Simulation summary

r2SCAN+rVV10 run on wurtzite Al0.75Sc0.25N with Gd on 8.33% of the cation sites, stress-free, one quasi-random Al32Sc12Gd4N48 cell, uniform polarization reversal through the layered hexagonal structure (remark: this method missed its lab check; real films switch at far lower fields) finished: theoretical intrinsic coercivity from the steepest slope of the polarization-reversal path, forward = 18.0 MV/cm, intrinsic Ec from the steepest slope of the path (backward) = 16.8 MV/cm
ωB97M-V//ωB97X-D3(BJ) run on gaseous SeCl4, name: selenium tetrachloride finished: E_cation(relaxed, weakly bound fragments) − E_cation(neutral geometry) = -0.67 eV, change in anion energy upon geometry optimization from the neutral structure = -1.59 eV
detailed balance with unit sticking on r2SCAN+rVV10//rev-vdW-DF2 run on Cl adatom on Si-terminated tetragonal WSi₂(112) (remark: the same calculation in rev-vdW-DF2 missed its lab check on binding energies) finished: log10 of the thermal desorption rate constant k_des in s⁻¹ at 200 °C = -27.3, log10 of the thermal desorption rate constant k_des in s⁻¹ at 300 °C = -20.1, log10 of the thermal desorption rate constant k_des in s⁻¹ at 400 °C = -15.0
PBEsol (partly with r2SCAN force constants) + T-matrix and Boltzmann transport run on zinc-blende GaAs, H substitutional on As (H_As), 1E20 defects/cm3 of charge -2, H shifted off its lattice site (interstitial-like, adjacent vacancy), phonon scattering by carriers not included (remark: the same calculation in r2SCAN missed its lab check on dopants that give free carriers; may not be converged in the phonon mesh; from a small supercell, whose images affect the defect strongly; rough, as an atom is too loosely held to be harmonic; rough, as it relaxed to another structure than r2SCAN's; that move may be an artifact of one k-point; rough, as its distortion may be an artifact of one k-point) finished: phonon thermal conductivity at 300 K with the defect's mass mismatch but unchanged force constants = 30.3 W/(m K)